formula & symmetry & case & theory & remark & result & experiment \\
\hline
tetragonal Ru2TbP2 & I4/mmm & (100) surface plane, 4.0 Å thin film & GGA-PBEsol & - & mean distance to the nearest neighbour 2.394 Å; distance between the film's outermost nuclei 2.104 Å; shortest distance between two atoms 2.273 Å & - \\
B-ditantalum pentoxide & - & iridium at the tantalum position, 12.5% Ir-doped & HISS & doubtful & calculated widest gap near the Fermi level 2.395 eV & undoped Ta2O5 (phase not stated): band gap = 4.2 eV (300 K) \\
CrAg8 & I4/mmm & - & GGA-PBEsol & - & formation energy 0.1 eV per atom & - \\
(001)-oriented LiCaAs surface & Pnma & d$_{slab}$ = 11.8 Å & LDA & - & ionization potential 2.9 eV & - \\
AgBSe$_2$ & P$\bar{1}$ & - & rVV10 & - & hole mass (harmonic mean over directions) 0.388 m_e; shear modulus (Hill average) 9.04 GPa; Young's modulus (Hill average) 23.44 GPa; Poisson's ratio (Hill average) 0.297 & - \\
(110)-oriented Pd$_5$Au$_4$Bi surface & P4/mmm & d$_{slab}$ = 4.7 Å & WC & - & density of states within about 0.2 eV of the Fermi level 0.638 states/eV per atom & - \\
Ba$_3$Sc$_2$ZrO$_9$ & P$\bar{3}$m1 & magnesium at the scandium position, 16.7% Mg-doped & TM & - & density of states within about 0.4 eV of the Fermi level 0.874 states/eV per atom & - \\
Ti2NiPd & Cmmm & - & HSE & - & volume 14 Å³ per atom & - \\
SrPbTi$_2$O$_6$ & C2/m & neutral vacancy on the oxygen sublattice (site 6 of 6), 40-atom supercell, elemental reference states & MACE-MPA-0+D3(BJ) (machine-learned potential) & - & formation energy 4.2 eV & - \\
Mn3Rh2Pt & P-3m1 & (10-10) surface, 11.1 Å film & r²SCAN & - & surface energy 2.2 J/m² & - \\
V4Co5 & I4/mmm & - & MEAM (force field) & - & volume 12 Å³ per atom & - \\
Ti$_4$Rh$_3$ & R$\bar{3}$ & neutral vacancy on the titanium sublattice (next to 7 Rh and 1 Ti), supercell of 28 atoms, under rhodium-rich conditions & PET-MAD-S 1.6 (machine-learned potential) & - & formation energy 0.5 eV & - \\
Ru$_2$PtNiAl$_4$ & P4/mmm & copper at the nickel position, 1 in every 4 substituted & r2SCAN+rVV10 & doubtful & substitution energy 0.7 eV & - \\
LaCu$_2$Bi$_2$S$_2$O$_4$ & I4/mmm & neutral copper antisite on the sulfur site, supercell of 33 atoms & r2SCAN+D3(BJ) & - & density of states within about 0.4 eV of the Fermi level 0.315 states/eV per atom & - \\
Mg$_5$Cu & P$\bar{6}$2m & - & SevenNet-0 (machine-learned potential) & - & formation energy 0.0 eV per atom & - \\
CaMg$_2$Pd$_9$ & P4/mmm & lead at the magnesium position, 1 in every 4 substituted & r²SCAN & - & density of states within about 0.4 eV of the Fermi level 0.752 states/eV per atom & - \\
CaSn$_2$O$_5$ & Cmcm & neutral vacancy on the oxygen sublattice (4-fold site), supercell of 48 atoms & HSE & - & mean outward shift of the defect site's first shell of neighbours 0.006 Å; largest shift of a host atom 0.038 Å & - \\
NbAl17 & R3m & - & vdW-DF3-opt1 & - & density of states within about 0.4 eV of the Fermi level 0.432 states/eV per atom & - \\
(11$\bar{2}$0)-oriented Sc$_4$RhAu$_2$Ag surface & R$\bar{3}$m & d$_{slab}$ = 11.8 Å & GGA-PBEsol & - & density of states within about 0.2 eV of the Fermi level 0.781 states/eV per atom & - \\
Y2Ru3CoSi4 & P-4m2 & neutral Co-on-Ru antisite (site 3 of 3), 30-atom cell, from the pure elements & r²SCAN & - & formation energy 0.4 eV & - \\
Y$_3$Pt$_2$Ni & P4/mmm & - & HISS & - & calculated band gap 0.0 eV & - \\
Zr3Ti2NbN6 & P3m1 & V substituting for Nb, 1 in 4 & GGA-PBEsol & doubtful: the cells may differ in a second way, such as a distortion that only some of them made, so their differences needn't come from the stated change & substitution energy 0.4 eV & - \\
(100)-oriented LaCuS$_2$ surface & Pnma & d$_{slab}$ = 14.3 Å & HSE & - & surface energy 0.5 J/m² & - \\
Sr$_3$IrO$_6$ & P2$_1$/c & - & rVV10 & not the ground state & largest spin moment on one atom 1.579 μB & - \\
La3Pd2Sn4 & C2/m & (010) surface, 9.4 Å film & PET-OMat-S (machine-learned potential) & - & surface energy 0.8 J/m² & - \\
(010)-oriented CaBiO$_3$ surface & P2$_1$/c & d$_{slab}$ = 9.0 Å & HSE & - & electron affinity 4.0 eV & - \\
YPd2Sb & - & (11-20) film, about 11 Å thick (on the ordered crystal's own axes), with Au for the outermost Pd & BLYP & - & work function 3.9 eV & - \\
(100)-oriented RbTl$_2$F$_7$ surface & Cmmm & d$_{slab}$ = 6.9 Å & HSE & - & surface energy 0.2 J/m² & - \\
(101)-oriented Fe$_4$Pt$_5$Ni surface & P4/mmm & d$_{slab}$ = 10.6 Å & GGA-PBEsol & - & calculated band gap 0.0 eV & - \\
Ta2MoGa & P4/mmm & (110) surface, 4.7 Å film & rMS-RPBEl & doubtful: it includes the strain energy of another functional's geometry & surface energy 2.0 J/m² & - \\
Pd$_9$GaSn$_2$ & P4/mmm & - & optB88-vdW & - & density of states within about 0.4 eV of the Fermi level 0.660 states/eV per atom; shear modulus (Hill average) 42.10 GPa; Young's modulus (Hill average) 115.1 GPa; elastic constant C11 179.3 GPa; elastic constant C12 127.5 GPa; elastic constant C13 126.4 GPa & - \\
Sc$_6$P$_2$S$_3$O & P$\bar{1}$ & antimony at the phosphorus position, 1 in every 6 substituted & r²SCAN & - & lattice constant a 3.657 Å; lattice constant b 7.337 Å; lattice constant c 8.256 Å; mean distance from the doped site to its 6 nearest neighbours 2.752 Å; change in volume per atom 2.547 % & - \\